## Σ5 (310)[001] symmetric tilt coincidence-site-lattice boundary in CsCl-type NiAl with Mo occupying the Al site, Al substitutional site, 1.3 Å off the boundary plane, 1 solute/0.78 nm²
r2SCAN meta-GGA results
remark: not checked against measurements
segregation energy E_seg (zero: solute substituting in bulk NiAl, negative: bound): -0.05 eV